First-principles data

(100) Al4Ni3Ti surface [No. 139], 9.7 Å film by DFT (r2SCAN) -> net spin moment 0.22 μ_B/atom
Co2Pt7 [Fmmm] by MEAM (force field) -> arithmetic mean of the Voigt and Reuss shear moduli 72.72 GPa, modulus of elasticity (Hill average) 199.6 GPa, VRH Poisson's ratio 0.372, polycrystalline longitudinal sound velocity 4.335 km s⁻¹, speed of sound (shear waves, polycrystal) 1.956 km s⁻¹, elastic-constant Debye temperature T_D 269.9 K
Cd2Ag3CuI8 [No. 5] by hybrid DFT (HSE06) -> effective mass of electrons 0.28 m_0
SnIn2Mg3O8 [No. 8], neutral O vacancy defect (Vac_O) (site 2 of 8), 28-atom cell, from the pure elements by hybrid DFT (HSE06) -> formation energy E_f 4.54 eV
Cu2RhSc [No. 123], neutral Rh vacancy defect (Vac_Rh), 32-atom cell, from the pure elements by hybrid DFT (HSE06) (remark: doubtful: it includes the strain energy of another functional's geometry) -> formation energy E_f 2.74 eV
TlCoCl3 (thallium cobalt trichloride) [No. 194] by hybrid DFT (HSE06) -> net spin moment 0.60 μ_B/atom
CsHgBiF6 [P312] by DFT (LDA) (remark: doubtful: it includes the strain energy of another functional's geometry) -> E_f -2.39 eV atom⁻¹
Al2Rh2Ir2CdMg [No. 115] by PET-OMat-S (machine-learned potential) -> excess enthalpy over a mechanical mixture of F-43m MgIrRhAl and F-43m CdIrRhAl -0.500 meV atom⁻¹
GaInZn2MgO6 [No. 6] by DFT (PBEsol) -> volumetric mass density 5.529 g cm⁻³, mean nearest-neighbour (NN) spacing 1.966 Å, cell parameter a 5.741 Å, unit cell dimension b 3.309 Å, cell parameter along the c axis 13.90 Å, β (conventional cell) 97.63 degrees
AgY5SeS3 [No. 8] by DFT (r2SCAN) -> Se–neighbour distance averaged over the 6 closest atoms 2.893 Å, S–neighbour distance averaged over the 6 closest atoms 2.791 Å
SnCd2Se4 [No. 82], Cr replacing Sn (Cr_Sn), 1 in 5 by DFT (r2SCAN) -> cell parameter a 5.835 Å, cell parameter along the c axis 11.76 Å, ⟨d⟩ from the doped site to its 4 NNs 2.333 Å, change in average atomic volume -1.437 %
Ga2In3Y3N8 [No. 6], neutral In vacancy defect (Vac_In) (site 3 of 3), 32-atom cell by GW (G₀W₀@r2SCAN) -> computed maximum gap around the Fermi energy 1.012 eV, computed E_gap (HOMO-LUMO) 1.012 eV
(110) AlPtCoIr surface [No. 99], 7.8 Å film by SCAN+rVV10 -> vacuum work function 5.05 eV
Cd2GeAs4 [No. 62], Cu replacing Ge (Cu_Ge), 1 in 4 by optB88-vdW (remark: doubtful: it includes the strain energy of another functional's geometry) -> substitution energy E_sub 1.63 eV
Ge2SeTe [No. 26], free-standing 2D crystal, 3 layers by r2SCAN+rVV10 (remark: doubtful: the cells may differ in a second way, such as a distortion that only some of them made, so their differences needn't come from the stated change) -> valence band maximum below the vacuum level 4.37 eV
Cs4Sn2BrCl3I4 [C2/m] by hybrid DFT (HSE06) -> volumetric mass density 3.875 g cm⁻³, mean nearest-neighbour (NN) spacing 3.210 Å, cell parameter a 8.050 Å, unit cell dimension b 19.35 Å, cell parameter along the c axis 8.050 Å, β (conventional cell) 91.26 degrees
WVO5 [No. 15] by PET-OMat-S (machine-learned potential) -> arithmetic mean of the Voigt and Reuss shear moduli 33.33 GPa, modulus of elasticity (Hill average) 84.62 GPa, ω_max(Γ) of the simulation cell 988.9 1/cm, VRH Poisson's ratio 0.270, polycrystalline longitudinal sound velocity 4.681 km s⁻¹, speed of sound (shear waves, polycrystal) 2.630 km s⁻¹
(110) AlNiRuMg surface [No. 216], 8.4 Å film by r2SCAN+rVV10 -> vacuum work function 4.40 eV
(110) GaFeZr4 surface [No. 124], 4.6 Å film by r2SCAN+rVV10 -> electronic density of states near the Fermi level (within about 0.2 eV) 1.159 states/eV per atom
(010) La6Te3SeS2 surface [No. 12], 19.3 Å film by PET-MAD-S 1.6 (machine-learned potential) -> surface formation energy 0.97 J/m2
Ni6ZrSi4 [No. 187], Ge replacing Si (Ge_Si) (6-fold site), 25% Ge by DFT (PBEsol) (remark: doubtful: the average over energy may be far from the value at the Fermi level itself, and can even change the other way) -> electronic density of states near the Fermi level (within about 0.4 eV) 0.507 states/eV per atom
BiPdBaSb [No. 11], neutral Pd self-interstitial (Pd_i), 32-atom cell, from the pure elements by DFT (r2SCAN) (remark: doubtful: it includes the strain energy of another functional's geometry) -> formation energy E_f -0.02 eV
PtLaGe3 [No. 107] by DFT (r2SCAN) -> electronic density of states near the Fermi level (within about 0.2 eV) 0.244 states/eV per atom
IrGe2 [C2/m], neutral Ge vacancy (site 3 of 3), 36-atom cell, Ge-rich by rev-vdW-DF2 (remark: doubtful: it includes the strain energy of another functional's geometry) -> formation energy E_f 1.89 eV
(11-20) BiRhBaO6 surface [No. 149], 8.1 Å film by BEEF-vdW -> net spin moment 0.07 μ_B/atom
(110) Co4Fe5 surface [No. 139], 11.9 Å film by DFT (PBEsol) -> electronic density of states near the Fermi level (within about 0.2 eV) 0.825 states/eV per atom, electron spin polarization in an energy window around E_F -56.76 %, maximum site-projected spin moment 2.772 Bohr magnetons
RuB2 (ruthenium diboride) [No. 59], (100)-oriented surface, 7.1 Å film by r2SCAN+rVV10 -> vacuum work function 4.98 eV
Au2Ni3Sn2 [R-3m] by HSE03 -> electronic density of states near the Fermi level (within about 0.4 eV) 0.366 states/eV per atom
LuRbO2 [No. 194] by MACE-MPA-0 (machine-learned potential) -> minimum optical phonon frequency ω_min at the Γ point (imaginary modes negative) 39.11 1/cm
SnGe3 [No. 63], neutral Ge vacancy defect (Vac_Ge) (next to 2 Ge and 2 Sn), 32-atom cell, Ge-rich by hybrid DFT (HSE06) (remark: doubtful: it includes the strain energy of another functional's geometry) -> formation energy E_f 2.27 eV
Zn3MgBa2Si4 [No. 115], In replacing Zn (In_Zn) (4-fold site), 1 in 12 by DFT (PBEsol) -> electronic density of states near the Fermi level (within about 0.4 eV) 0.235 states/eV per atom
IrPt8 [I4/mmm], (110) surface, 17.6 Å film by DFT (r2SCAN) -> mean nearest-neighbour (NN) spacing 2.737 Å, geometric slab thickness excluding atomic radii 15.59 Å, minimum nearest-neighbour distance 2.698 Å